Formula, Symmetry, Case, Theory, Remark, Heat of formation [eV/atom], experiment
Cr2Pd3Pt3, Fmmm, "spin-polarized, FM", HSE06 hybrid DFT, doubtful: it includes the strain energy of another functional's geometry, -0.29, -
CuHg2GaS4, I-42m, -, vdW-DF3-opt2, doubtful: it includes the strain energy of another functional's geometry, -0.41, -
NaGaAsH, P6_3mc, -, GGA-PBEsol, -, -0.32, -
MoMnFeGa, F-43m, -, HSE06 hybrid DFT, -, 0.59, -
Cd3N2, P-3m1, -, PET-OMAD-S (machine-learned potential), -, 0.59, "Cd3N2 (anti-Tl2O3 type, Ia-3): formation enthalpy 162 kJ/mol"
NbPd9Au2, I4/mmm, -, MACE-MPA-0 (machine-learned potential), -, -0.22, -
Ba2LuO3F, P4/nmm, -, r2SCAN meta-GGA, -, -3.54, -
LuScH2ClI3, P3m1, -, rVV10, -, -1.41, -
BaLi4Sb2, R-3m, -, PET-OMat-S (machine-learned potential), -, -0.78, -
RuNiAg5Al, Pmm2, -, r2SCAN meta-GGA, -, 0.20, -
Mo3TiSe4Te4, Pm, -, rMS-RPBEl, doubtful: it includes the strain energy of another functional's geometry, -0.49, -
NbReS4, R3m, -, PET-MAD-S 1.6 (machine-learned potential), doubtful: it includes the strain energy of another functional's geometry, -0.80, -
Sn3GeSe4, P2/c, -, MACE-MPA-0 (machine-learned potential), -, -0.37, -
ScSiO, R-3m, -, MS1, -, -2.14, -
NbWMn2, Pm-3m, -, HSE06 hybrid DFT, doubtful: it includes the strain energy of another functional's geometry, 0.72, -
Ag3CoCu6Al2, Cm, -, r2SCAN meta-GGA, -, 0.02, -